First-principles data

amorphous Si$_{3}$N$_{4}$ with surface densities of 4.3 NH$_{2}$ and 4.3 NH per nm², reaction [C5H7O2]* + Mo(MeCp)(CO)2(NO) → [C5H7O2]Mo(MeCp)(CO)(NO)* + CO (Mo(MeCp)(CO)2(NO) = dicarbonyl(methylcyclopentadienyl)(nitrosyl)molybdenum) at a full inhibitor layer of acetylacetone (enol) (bound by Hacac + NH2* → C5H7O2* + NH3; 3.4 per nm²), less one molecule per cell,, 1.16 nm² cell, gas at 10 Pa; transition-state theory on rev-vdW-DF2//r2SCAN+rVV10 (remark: not checked against measurements; an unconfirmed saddle; its edge-sharing tetrahedra may be unusually reactive; one patch of a glass that a learned potential made; the slab has a lower form; with estimated vibrations); Arrhenius parameter E$_{a}$ for the rate constant from the adsorbed state at 250 °C 1.64 eV; log10 of the first-order rate constant for reaction of the adsorbed species, in s⁻¹, at 250 °C -2.7; log10(k$_{rev}$/s⁻¹) at 250 °C 5.8; log10 of the reaction probability at 250 °C -14.7
amorphous Al$_{2}$O$_{3}$ film surface with an areal OH density of 7.2/nm², reaction [CH3S]* + MoCl5 → Cl* + [CH3S]MoCl4 at a full inhibitor layer of methanethiol (bound by MeSH + OH* → CH3S* + H2O; 4.5 per nm²), 1.11 nm² cell, gas at 10 Pa; transition-state theory on HSE06-D3(BJ)//r2SCAN+rVV10 (remark: not checked against measurements; from a constrained structure, not a true saddle; one patch of a glass that a learned potential made; the products lie above the transition state; the slab has a lower form; with estimated vibrations); Arrhenius parameter E$_{a}$ for the rate constant from the adsorbed state at 400 °C 0.33 eV; log10 of the first-order rate constant for reaction of the adsorbed species, in s⁻¹, at 400 °C 10.7; log10 of the reaction probability at 400 °C 0.0
amorphous InGaZnO$_{4}$ film surface with an areal OH density of 6.9/nm², reaction HfCl4 → HfCl3* + Cl* at a full inhibitor layer of butanethiol (bound by BuSH + OH* → C4H9S* + H2O; 5.2 per nm²), less one molecule per cell,, 1.16 nm² cell, gas at 10 Pa; transition-state theory on rev-vdW-DF2//r2SCAN+rVV10 (remark: not checked against measurements; from a constrained structure, not a true saddle; one patch of a glass that a learned potential made; the slab has a lower form; the top may be a constrained point on the way into the layer; with estimated vibrations); Arrhenius parameter E$_{a}$ for the rate constant from the adsorbed state at 250 °C 0.63 eV; log10 of the first-order rate constant for reaction of the adsorbed species, in s⁻¹, at 250 °C 8.6; log10(k$_{rev}$/s⁻¹) at 250 °C -1.4; log10 of the reaction probability at 250 °C -4.2
clean ruthenium (0001) surface, reaction C4H11OSi* + H2O → SiMe3(OMe) + OH* at a full inhibitor layer of methoxytrimethylsilane (bound by SiMe3(OMe) → SiC4H11O* + ½ H2; 2.5 per nm²), 1.57 nm² cell, gas at 10 Pa; transition-state theory on rev-vdW-DF2//r2SCAN+rVV10 (remark: r2SCAN+rVV10 missed its lab check on layers' densities and losses; includes a rearrangement of the surface; some of the layer's molecules broke further as it was packed); Arrhenius parameter E$_{a}$ for the rate constant from the adsorbed state at 250 °C 0.75 eV; log10 of the first-order rate constant for reaction of the adsorbed species, in s⁻¹, at 250 °C 7.4
clean copper (111) surface, reaction CoCp2 → C10H9Co* + H* (by C-H scission; CoCp2 = bis(cyclopentadienyl)cobalt), 0.88 nm² cell, gas at 10 Pa; transition-state theory on r2SCAN+rVV10 (remark: this method missed its lab check on sticking probabilities); Arrhenius parameter E$_{a}$ for the rate constant from the adsorbed state at 250 °C 0.86 eV; log10 of the pre-exponential factor for the reaction from the adsorbed state in s⁻¹ at 250 °C 11.8; log10 of the first-order rate constant for reaction of the adsorbed species, in s⁻¹, at 250 °C 3.5; log10(k$_{rev}$/s⁻¹) at 250 °C 4.0; log10 of the reaction probability at 250 °C -3.7
SiOCH, modeled as methylated amorphous SiO$_{2}$ with 2.8 Si-CH$_{3}$ and 1.4 OH per nm², reaction O-H* + BuCN → O-(BuCN·H)* (BuCN = pentanenitrile), 1.45 nm² cell, gas at 10 Pa; transition-state theory on optB88-vdW//r2SCAN+rVV10 (remark: r2SCAN+rVV10 missed its lab check on sticking probabilities; one patch of a glass that a learned potential made; the slab may have a lower form); Arrhenius parameter E$_{a}$ for the rate constant from the adsorbed state at 250 °C 1.97 eV; log10 of the first-order rate constant for reaction of the adsorbed species, in s⁻¹, at 250 °C -6.6; log10(k$_{rev}$/s⁻¹) at 250 °C -2.0; log10 of forward reaction events per site per second at 250 °C, disregarding the reverse reaction -10.1
clean tungsten (110) surface, reaction HfCl4 → HfCl3* + Cl* at a full inhibitor layer of pentanenitrile (bound by BuCN → C5H8N* + ½ H2; 2.7 per nm²), 1.48 nm² cell, gas at 10 Pa; transition-state theory on rev-vdW-DF2//r2SCAN+rVV10 (remark: not checked against measurements; from a constrained structure, not a true saddle; the top may be a constrained point on the way into the layer; with estimated vibrations); Arrhenius parameter E$_{a}$ for the rate constant from the adsorbed state at 250 °C 0.36 eV; log10 of the first-order rate constant for reaction of the adsorbed species, in s⁻¹, at 250 °C 8.6; log10(k$_{rev}$/s⁻¹) at 250 °C 6.8; log10 of forward reaction events per site per second at 250 °C, disregarding the reverse reaction -1.0
bare Mo(110), reaction Mo(PhEt)2 → C16H19Mo* + H* (by C-H scission; Mo(PhEt)2 = bis(ethylbenzene)molybdenum) at a full inhibitor layer of 3-hexyne (bound by hexyne → C6H9* + ½ H2; 3.3 per nm²), less one molecule per cell,, 1.54 nm² cell, gas at 10 Pa; transition-state theory on optB88-vdW//r2SCAN+rVV10 (remark: not checked against measurements; with estimated vibrations); Arrhenius parameter E$_{a}$ for the rate constant from the adsorbed state at 250 °C 0.61 eV; log10 of the first-order rate constant for reaction of the adsorbed species, in s⁻¹, at 250 °C 6.6; log10(k$_{rev}$/s⁻¹) at 250 °C 2.9